DFT results

- anticotunnite Li2O, +1.6% axial strain along [100] at fixed cross-section: hybrid DFT (HSE06) mean distance to the nearest neighbour 1.942 Å, shortest distance from O to its first shell of neighbours 1.938 Å, longest distance from O to its first shell of neighbours 2.084 Å
- Bi3SbSe2Te4 [R3m, no. 160], +1.5% axial strain along [1-100] at fixed cross-section: r²SCAN+D3(BJ) mean distance to the nearest neighbour 3.005 Å, shortest distance from Bi to its first shell of neighbours 2.888 Å, longest distance from Bi to its first shell of neighbours 3.279 Å